Calculated properties

| Compound | System | Theory | Remark | Result |
|---|---|---|---|---|
| amorphous InGaZnO4 of low density (5.53 g/cm³) | O atom (bonded to 1 Ga and 2 Zn; 2.69 Å from the defect) at interstitial H (charge -1; as H on metal; nearest metals Zn at 1.6 Å, Zn at 1.7 Å, Zn at 2.5 Å, Zn at 2.9 Å and Zn at 3.1 Å) | HSE06 on r2SCAN geometries | such values missed their lab check; a learned potential made the glass; usually not the lowest form at this charge; includes a lasting rearrangement of the glass; the sign means little, as η is near 1 | ¹⁷O C_Q 4.86 MHz |
| a-SiO2 slab with 4.1 surface OH per nm² | reaction O-H* + HfCp2Cl2 → O-Hf(C5H5)2Cl* + HCl (HfCp2Cl2 = dichlorobis(cyclopentadienyl)hafnium) at a full inhibitor layer of bis(dimethylamino)dimethylsilane (bound by SiMe2(NMe2)2 + H* → SiC4H12N* + C2H7N; 2.1 per nm²), less one molecule per cell,, 1.45 nm² cell | HSE06-D3(BJ)//r2SCAN+rVV10 | not checked against measurements; one patch of a glass that a learned potential made; the reference layer relaxed to a lower form; the slab has a lower form | saddle-point energy relative to the isolated reactants 0.21 eV; E_a from the adsorbed state 1.20 eV; ΔE_TS, inhibited minus uninhibited surface, each at its best site 0.68 eV; adsorbed-product state energy with respect to the isolated reactants -0.21 eV; overall energy change of reaction from isolated reactants to isolated products -0.07 eV |
| gaseous RhO2 | name: rhodium dioxide | ωB97X-D3(BJ) | - | distance from central Rh to ligand O 1.659 Å; bond angle ∠(O–Rh–O) 153 deg |
| reaction in which H2O2 in water oxidizes the germanium–silicon bond of the SiGe model cluster GeH(OH)2-SiH3 | 3 further explicit waters, etchant at 1 mol/L, multistep oxidation | r2SCAN-D4/SMD//B3LYP-D4 | this method missed its lab check; the change with temperature is unreliable; ωB97M-V's barriers for Ge and SiGe are far above those from measured etch rates | log10 of the Eyring rate constant per bond (s⁻¹) at 80 °C and 1 M etchant 0.7 |
| O vacancy near the interface of amorphous Al2O3 on bixbyite In2O3(001) | 0.1 Å into the amorphous Al2O3 from interface 1, total charge +2, reaction: H in the O vacancy + H on a nearby anion → the vacancy + H2 | DFT-r2SCAN | one path at one site in one model; an end point may not be fully relaxed; may include a change elsewhere in the stack; more than one step, with one saddle converged; the path dips below its end; the reactants have a lower arrangement; only H's modes are counted; not checked against measurements | zero-point energy of the transition state minus that of the reactant state, with hydrogen -0.133 eV; zero-point energy of the transition state minus that of the reactant state, with deuterium -0.094 eV; zero-point energy correction to the reverse barrier for hydrogen -0.058 eV; zero-point contribution to the barrier of the back reaction with deuterium -0.041 eV; zero-point energy contribution to ΔE of reaction, with hydrogen -0.075 eV; zero-point vibrational energy (ZPVE) correction to the energy of reaction, deuterium case -0.053 eV |
| IrSi(011) slab with one Ge atom substituted at the Ir site 0.6 Å below its Si-terminated surface | axes b < a < c, Ge relaxes off the site | rev-vdW-DF2 | metastable, as the impurity lies lower away from the site | vertical offset of Ge above the highest atoms of the clean substrate 0.70 Å; shift of Ge from its lattice site 1.41 Å; distance between Ge and the closest Ir atom 2.45 Å; distance between Ge and the closest Si atom 2.62 Å; Bader charge on Ge 0.35 e; greatest distance moved by a host atom 0.31 Å |
| beta-silicon nitride | substitutional Ti on the Si site, charge -2, spin 1, about Cs symmetry, nucleus: Si with 4 N at 1.63 to 1.76 Å, 3.0 Å from the atom with the most spin, mean of 2 alike | DD-PBE0 on HSE06 geometries | - | integrated spin magnetization in the atom's Voronoi volume 0.016 electrons |
| polar orthorhombic (Pca21) ZrO2 with Gd on 6.25% of the cation sites, Si on 3.12% of the cation sites and compensating vacancies on 1.56% of the O sites | stress-free, one quasi-random Zr29Gd2SiO63 cell, single domain, axis 1 the long one and 3 along the polarization as counted from fluorite | DFT-PBEsol | not checked against measurements | C11 314 GPa; C22 355 GPa; C33 354 GPa; C23 124 GPa; C13 112 GPa; C12 131 GPa |